Computed values

Compound	System	Theory	Remark	Result
Ru(10-15) with adsorbed CH3CH2CH2CH3	-	rev-vdW-DF2	this method missed its lab check	adsorption energy (negative if bound) -0.80 eV; formation energy (against CH4(g) and H2(g)) 1.16 eV
ZrCl4 on the chlorinated monoclinic HfO2 (-111) surface (Cl: 2.3 terminal, 6.9 bridging per nm²)	molecular adsorbate, areal density 0.76 nm⁻²	r²SCAN+rVV10	-	deformation energy of the surface 0.06 eV; deformation energy of the adsorbate 0.25 eV; interaction energy of the deformed adsorbate and surface -0.88 eV; nonlocal dispersion term of the adsorption energy -0.35 eV; zero-point energy change on adsorption 0.01 eV; highest harmonic wavenumber of the adsorbate 403 cm-1
the gas-phase dissociative electron attachment e⁻ + CoO(OH) → Co(OH) + O⁻	-	CCSD(T)//ωB97X-D3(BJ)	not checked against measurements; some of this molecule's thresholds have a large triples correction	thermochemical threshold energy at 0 K 3.30 eV
gas-phase dissociation Sb(OMe)3 → Sb(OMe)2 + OCH3	-	B2GP-PLYP-D3(BJ)//ωB97X-D3(BJ)	not checked against measurements	bond dissociation energy at 0 K 3.25 eV
ZnO:Mo (P6₃mc) with [Mo] = 8.8×10²⁰ cm⁻³ (2.08% of Zn sites)	neutral dopants on a regular lattice, r2SCAN cell of the dopant-free crystal, SOC off	DFT-r2SCAN	not checked against measurements	Fermi level above the conduction band edge (undoped host with as many electrons in jellium) 1.481 eV
Ba⁺ + F⁻ ion-pair channel in gas-phase electron–BaF collisions	-	ωB97M-V//ωB97X-D3(BJ)	not checked against measurements	thermochemical threshold energy at 0 K 7.78 eV
intact Hf–O bond near the amorphous HfO2/amorphous In3GaZn2O8 interface	1.7 Å into the amorphous HfO2 from interface 2, total charge 0, reaction: Hf-O + H2 → Hf-H + H-O	r²SCAN + harmonic transition-state theory	one path at one site in one model; only H's modes are counted; no tunnelling; not checked against measurements	kinetic isotope effect on the forward rate, hydrogen over deuterium (at 125 °C) 2.0; kinetic isotope effect on the forward rate, hydrogen over deuterium (at 400 °C) 1.9; kinetic isotope effect on the reverse rate, hydrogen over deuterium (at 125 °C) 2.9; kinetic isotope effect on the reverse rate, hydrogen over deuterium (at 400 °C) 2.0
amorphous mixed oxide of indium, gallium and zinc in the atomic proportions 3:1:2	In atom (bonded to 5 O; 3.78 Å from the defect) at an O vacancy (charge 0; the missing O was bonded to 1 In and 3 Zn; nearest metals In at 1.7 Å, Zn at 2.0 Å, Zn at 2.3 Å, Zn at 2.5 Å and Zn at 3.4 Å)	DFT-r2SCAN	such values missed their lab check, which had only other elements; a learned potential made the glass; it may ionize in a larger cell	quadrupole coupling C_Q of ¹¹⁵In 165 MHz; field-gradient asymmetry η 0.53